Simulation summary

SnMo2V3 (#65) / AM05 / density of states within about 0.4 eV of the Fermi level 0.912 states/eV per atom
WTa2S6 (#12) / rev-vdW-DF2 / density of states within about 0.4 eV of the Fermi level 0.329 states/eV per atom